Calculated properties

We ran HSE06 on the point defect In_C in cubic diamond (C) (charge +1, spin 1, about C3v symmetry, nucleus: C with 4 C at 1.52 to 1.55 Å, 2.28 Å from the atom with the most spin, mean of 6 alike) and found that its isotropic ¹³C hyperfine coupling constant is 11.6 MHz, its b(¹³C) (where A∥ = a + 2b) is 2.80 MHz, its site spin magnetisation (Voronoi-cell integration) is 0.040 electrons, its s-orbital spin population in the atom's PAW sphere is 0.004 electrons and its integrated p spin density inside the atomic PAW sphere is 0.027 electrons.
We ran r2SCAN on HSE06 geometries on the point defect Pd_Si in 4H-SiC [P63mc] (4H polytype, charge -1, spin 3/2, on the hexagonal site of Si, about C3v symmetry, nucleus: C with 3 Si at 1.83 to 1.84 Å and 1 Pd at 2.09 Å, 2.09 Å from the atom with the most spin) (remark: in a test radical the isotropic part was over 25% off the all-electron value) and found that its isotropic ¹³C hyperfine coupling constant is 21.8 MHz and its b(¹³C) (where A∥ = a + 2b) is 8.09 MHz.